Computed values

LC-ωPBE-D3(BJ)/SMD//B3LYP-D4 run on HF-mediated B–N bond scission in the SiBN model cluster B(OH)2-NHSiH3 in water, 3 further explicit waters, etchant at 1 mol/L, associative path (remark: this method missed its lab check) finished: free energy of the pre-reaction complex with respect to the isolated reactants at 25 °C = 22.6 kJ mol⁻¹, free energy of TS1 (B–F formation with H transfer) relative to the isolated reactants at 25 °C = 72.7 kJ mol⁻¹, G_rel of the 1st intermediate (adduct, T = 25 °C, referenced to separated reactants) = 52.0 kJ mol⁻¹, TS2 free energy vs. free reactants (2 H transfers, 25 °C) = 52.8 kJ mol⁻¹, ΔG(separated reactants → adduct Int2) at 25 °C = -3.0 kJ mol⁻¹, G(TS3, B-N breaking) − ΣG(isolated reactants) at 25 °C = 18.1 kJ mol⁻¹
CCSD(T) with measured sublimation enthalpies run on reaction Mo((CH3)3CN)2Cl2(g) + CH3CH2OH(g) → Mo(s) + 2 CH3C(CH3)NH(g) + CH3CHO(g) + C2H4(g) + 2 HCl(g) finished: reaction enthalpy at 298 K = 3.03 eV
DD-PBE0 on HSE06 geometries run on α-quartz SiO2 (P3221), C on O's site next to Ga on Si's site, charge -1, spin 1, about C1 symmetry finished: combined contribution of all carbon atoms to the net spin magnetisation = 1.72 electrons, combined contribution of all gallium atoms to the net spin magnetisation = 0.03 electrons, combined contribution of all oxygen atoms to the net spin magnetisation = 0.18 electrons, combined contribution of all silicon atoms to the net spin magnetisation = 0.07 electrons
r²SCAN+rVV10 run on single Br atom on freestanding 1L h-BN with one V_N defect, the relaxed defect's two sides differ, and one is called the upper, at the transition state for passing through finished: net spin magnetic moment μ_s = 2 μ_B
r²SCAN+rVV10 run on t-phase HfO2 (space group P42/nmc) with 9.38 cation% Ti, stress-free, one quasi-random Hf29Ti3O64 cell (remark: the tetragonal cell is distorted, and is tetragonal only on average) finished: effective coordination number of titanium = 4.4, average first-shell bond length of Ti = 1.884 angstrom, effective coordination number of hafnium = 6.5, average first-shell bond length of Hf = 2.126 angstrom, effective coordination number of oxygen = 3.1, average first-shell bond length of O = 2.097 angstrom
r²SCAN+rVV10 on rescaled PBEsol geometries run on Ir (Fm-3m), (100) surface, unreconstructed (remark: not checked against measurements) finished: work function = 5.73 eV; vs experiment: Ir (fcc, Fm-3m): work function 5.67 eV ((100) face, field emission retarding potential)
scalar-relativistic r²SCAN run on gallium–germanium neutral-atom pair in isolation, lowest electronic state found, spin-unrestricted finished: N↑ − N↓ at 0.25 Å separation = 1, N↑ − N↓ at 0.3 Å separation = 1, N↑ − N↓ at 0.35 Å separation = 1, N↑ − N↓ at 0.4 Å separation = 1, N↑ − N↓ at 0.45 Å separation = 5, N↑ − N↓ at 0.5 Å separation = 1
r²SCAN+rVV10 run on HfO2 in the polar orthorhombic phase (space group Pca2_1, No. 29) with uncompensated V_O on 1.56% of O sites, clamped to the polar phase's (001) plane at -2% biaxial strain, in its own lowest orientation, Hf32O63 cell finished: volume per cation site = 33.04 Å3, (σ_xx + σ_yy)/2 with z along the plane normal, tensile positive = -0.2 GPa
r²SCAN molecular dynamics run on initially bare Si(100), with buckled dimers (p(2×2)), after adding 10.2 Cl per nm², one impact of a neutral 25 eV Ar atom, incident along the normal, on a line that passes 1.95 Å from Cl 1.1 Å below the top and 1.75 Å from Si 4.3 Å below the top, slab at 0 K, at the moment of the greatest force on the projectile (remark: one trajectory, not a mean) finished: force F exerted on the projectile = 13.2 eV/Å, instantaneous distance of the projectile from the nearest silicon atom = 1.84 angstrom, height of the topmost host atom minus that of the projectile = 3.99 angstrom, E_kin,proj = 4.83 eV
ωB97M-V//PBE0-D3(BJ) run on gas-phase reaction InH2(OH) → InH2 + OH (remark: not checked against measurements) finished: bond strength as the dissociation enthalpy at T = 298 K = 387.4 kJ mol⁻¹, Gibbs free energy change of the reaction at 298 K and 1 bar = 345 kJ mol⁻¹, Gibbs free energy change of the reaction at 500 K and 1 bar = 316 kJ mol⁻¹, Gibbs free energy change of the reaction at 700 K and 1 bar = 288 kJ mol⁻¹
LC-ωPBE-D3(BJ)/SMD//B3LYP-D4 run on the aqueous cleavage of the Si-N bond of Si(NH2)2F-NH2 (a cluster model of silicon nitride) by HF with H3O⁺, 3 further explicit waters, etchant at 1 mol/L, its parts already together, associative path (remark: this method missed its lab check) finished: ΔG for forming the fourth intermediate, an adduct, from the isolated reactants at 25 °C = -113.7 kJ mol⁻¹, ΔG(separated reactants → TS3) at 25 °C with 3 H transfers in TS3 = -105.3 kJ mol⁻¹, free energy of intermediate 5 (adduct) at 25 °C with respect to the separated reactants = -181.3 kJ mol⁻¹, ΔG(isolated reactants → Si–N cleavage TS4) at 25 °C = -120.8 kJ mol⁻¹, ΔG of the product complex vs. separated reactants (25 °C) = -194.3 kJ mol⁻¹
HSE06 on r²SCAN geometries run on monoclinic β-Ga2O3 (C2/m) with 8.33% of the Ga atoms replaced by W (3.2×10²¹ cm⁻³), periodic array of neutral dopants, site beside 6 O, at the undoped r2SCAN lattice, site symmetry m, no spin-orbit coupling (remark: not checked against measurements) finished: mean energy of the minority-spin W d level in the conduction band (above the valence band edge) = 7.47 eV, bottom of the minority-spin W d level in the conduction band (above the valence band edge) = 7.06 eV, top of the minority-spin W d level in the conduction band (above the valence band edge) = 7.90 eV, occupancy of the minority-spin W d level in the conduction band = 0.0 %, share on W of the minority-spin W d level in the conduction band = 63 %
CCSD(T)//ωB97X-D3(BJ) run on gas-phase dissociative electron attachment e⁻ + AsH2(SMe) → AsH(SMe)⁻ + H (remark: not checked against measurements) finished: thermodynamic threshold energy at 0 K = 1.46 eV
rev-vdW-DF2 on r²SCAN+rVV10 geometries run on single Ne atom on freestanding 1L h-BN with one V_N defect, the relaxed defect's two sides differ, and one is called the upper (remark: r2SCAN+rVV10 missed its lab check on the few such cases measured) finished: adsorption energy (in its physisorption well on the upper side, negative if bound) = -0.040 eV
r²SCAN ΔSCF run on amorphous In-Ga-Zn-O (In:Ga:Zn = 3:2:1), In atom (neighbours O at 2.16, 2.24, 2.24, 2.24, 2.26 and 2.40 Å; H at 1.86 Å; nearest metal In at 3.06 Å; 1.86 Å from the defect) at interstitial H (charge -1; as H on metal; nearest metals In at 1.9 Å, In at 1.9 Å, Zn at 2.7 Å, In at 3.2 Å and In at 3.3 Å) (remark: not checked against measurements; a learned potential made the glass; usually not the lowest form at this charge; without the cell's charged background, about 0.2 eV higher per unit of positive charge) finished: In 3d BE shift vs. mean In BE of the defect-free film = -0.30 eV
ωB97X-D3(BJ) run on gaseous WF2Cl⁻, triplet, anion of: chlorodifluorotungsten finished: W Hirshfeld charge = -0.08 e, Hirshfeld net atomic charge on each fluorine = -0.29 e, Cl Hirshfeld charge = -0.33 e, Hirshfeld atomic spin population of tungsten = 1.78, spin population (Hirshfeld) of each fluorine atom = 0.07, Hirshfeld atomic spin population of chlorine = 0.09